With ωB97M-V//ωB97X-D3(BJ), we obtain for the product complex of the gas-phase protolysis RhF6 + HCOOH → Rh(HCOO)F5 + HF (quartet) (remark: not checked against measurements) a H − H(separated reactants) at 298 K of -128.5 kJ mol⁻¹.